Calculated properties

1. Ag2SrSiTe3Se (No. 1): DFT-HSE06 ΔHf -0.66 eV per atom